formula, system, method, remark, result
a-HfO2 with 6.7 OH/nm², "reaction O-H* + SiMe3(NMe2) → O-SiMe3* + HNMe2 (first ligand exchange), 1.19 nm² surface cell", r2SCAN+rVV10, one patch of a glass that a learned potential made, "ΔE_ZPE of adsorption, prior to reaction 0.01 eV; ΔE_ZPE of the overall reaction, from separated reactants to separated products 0.06 eV"
bare Nb(110), "etch step CH3Cl(g) → CH3 (on 3 Nb) + Cl (on 3 Nb) (CH3Cl breaking its C-Cl bond), 1.23 nm² cell", r2SCAN+rVV10, -, "zero-point vibrational energy correction to the adsorption energy before reaction 0.01 eV; zero-point energy correction to the reaction energy, from separated reactants to product -0.08 eV"
"stepped Si(001)-(2×1) with nonrebonded SB steps, H-terminated except at the reaction site", "reaction Si2H6(g) → Si2H5* + H* (dissociative adsorption) at two neighbouring atoms of a step's edge (bare Si and bare Si), 4.73 nm² surface cell", r2SCAN+rVV10, -, "ΔE_ZPE of adsorption, prior to reaction 0.03 eV; zero-point energy correction to the reaction energy from the separated reactants to the product 0.06 eV"
clean Si(001)-(2×1), "reaction SiH4(g) → SiH3* + H* (dissociative adsorption; SiH3 goes to the Sn atom and H to the Si atom) at the two atoms of one dimer (bare Si and bare Sn), 2.36 nm² surface cell", r2SCAN+rVV10, -, "ΔE_ZPE of adsorption, prior to reaction 0.04 eV; zero-point energy correction to the reaction energy from the separated reactants to the product 0.05 eV"